Formula & Symmetry & Case & Theory & Remark & Result \\
\hline
laitakarite (Bi$_4$Se$_3$) & R-3m, #166 & rhodium substituting for bismuth (6-fold site), sublattice concentration 1/16 & SCAN0 & doubtful & calculated widest gap near the Fermi level 0.726 eV; calculated gap between filled and empty levels 0.726 eV \\
rhombohedral magnesium cyanamide & R-3m, #166 & platinum substituting for magnesium, sublattice concentration 1/16 & HISS & - & calculated widest gap near the Fermi level 3.917 eV; calculated gap between filled and empty levels 3.917 eV \\
cubic NbNi$_2$ & Fd-3m, #227 & titanium substituting for niobium, sublattice concentration 1/8 & OFR2 & - & density of states within about 0.4 eV of the Fermi level 1.189 states/eV per atom; spin polarisation near the Fermi level 8.72 % \\
tetragonal VGeO$_4$ & I-4, #82 & neutral vanadium interstitial, 30-atom simulation cell & HISS & doubtful & calculated widest gap near the Fermi level 1.812 eV \\
SrScIn & P4/nmm & (100) surface, 12.3 Å film & DFT (r2SCAN) & - & surface energy 0.9 J/m² \\
cubic SiC$_2$N$_4$ & Pn-3m, #224 & iridium substituting for silicon, sublattice concentration 1/8 & DFT-PBEsol & - & net spin moment of the cell 1 μB; largest spin moment on one atom 0.399 μB \\
tetragonal CoGa$_4$Al & I4/mcm, #140 & neutral aluminum antisite on the cobalt site, 24-atom simulation cell & r2SCAN+rVV10 & - & density of states within about 0.4 eV of the Fermi level 0.265 states/eV per atom \\
Fe$_2$Ir$_5$Ni$_2$ & - & slab cut parallel to the (001) plane, about 11 Å thick, orientation given in the ordered crystal's axes, with copper in place of the outermost iron & vdW-DF-C09 & - & magnetic moment 0.3 μB per atom \\